Computed values

Calculations on an O atom (bonded to 1 In, 1 Ga and 1 Zn; 3.71 Å from the defect) at an O vacancy (charge +2; the missing O was bonded to 2 In and 1 Ga; nearest metals Ga at 1.7 Å, In at 2.5 Å, In at 2.7 Å, Zn at 3.1 Å and In at 3.4 Å) in amorphous InGaZnO4 of low density (4.75 g/cm³) with LAK on r2SCAN geometries (remark: such values missed their lab check; a learned potential made the glass) yield a quadrupole coupling C_Q of ¹⁷O of 5.72 MHz.